Calculated properties

| crystal | space group | functional | volume [Å³ per atom] |
|---|---|---|---|
| Ti4Pt5Pd | P4/mmm | r²SCAN | 15.2 |